DFT results

scalar-relativistic r²SCAN run on carbon–gallium neutral-atom pair in isolation, lowest-energy electronic solution found, interaction potential in units of the bare nucleus–nucleus Coulomb energy (remark: not checked against measurements) finished: screening function (0.4 Å apart) = 0.114, screening function (0.45 Å apart) = 0.0912, screening function (0.5 Å apart) = 0.0725, screening function (0.6 Å apart) = 0.0470, screening function (0.7 Å apart) = 0.0317, screening function (0.8 Å apart) = 0.0220